First-principles data

ωB97M-V//ωB97X-D3(BJ) predicts that the gas-phase dissociative electron attachment e⁻ + InMe3(thf) → InMe2(thf) + CH3⁻ (thf: tetrahydrofuran) (remark: not checked against measurements) has a thermochemical threshold energy at 0 K of 2.81 eV.